DFT results

DFT (PBEsol) predicts that TlK₂AsS₃ (P2₁3, #198) has a density of 3.77 g/cm³.
r²SCAN+rVV10 gives BeLiF₃ (R-3, #148) a density of 1.70 g/cm³, an energy above competing phases of 62 meV/atom and a cohesive energy of 4.98 eV/atom.
r²SCAN+rVV10 gives LaScGe (I4/mmm) a density of 5.51 g/cm³, an energy above competing phases of -37 meV/atom, a cohesive energy of 5.01 eV/atom and a states at Fermi level of 0.51 per eV per atom.
DFT (r2SCAN) gives Ru₂UB₂C (I4/mmm, #139) a density of 10.62 g/cm³, an energy above competing phases of 168 meV/atom, a cohesive energy of 6.64 eV/atom and a states at Fermi level of 0.75 per eV per atom.
DFT (r2SCAN) gives La3H2S2 (R-3m) a density of 5.41 g/cm³, a cohesive energy of 4.91 eV/atom and a states at Fermi level of 0.417 per eV per atom.
DFT (r2SCAN) gives CdHgMg (Pnma, #62) a density of 8.77 g/cm³, a cohesive energy of 1.20 eV/atom and a states at Fermi level of 0.323 per eV per atom.
DFT (PBEsol) gives IrRh₆Mg (Fm-3m, #225) a density of 12.63 g/cm³ and a states at Fermi level of 0.97 per eV per atom.
r²SCAN+rVV10 gives L-SbOF a density of 5.38 g/cm³ and a cohesive energy of 4.12 eV/atom.